Simulation summary

tetragonal CrCu2Pd (No. 123) / DFT-PBEsol / electronic density of states near the Fermi level (within about 0.2 eV) 0.651 states/eV per atom / average Fermi velocity 3.185 10⁵ m/s / spin polarization ratio near the Fermi energy 68.96 % / Voigt–Reuss–Hill shear modulus 61.94 GPa / Hill-averaged Young's modulus 164.9 GPa / C11 214.1 GPa
hexagonal KHI2 (No. 194) / DFT-r2SCAN / heat of formation -0.9 eV/atom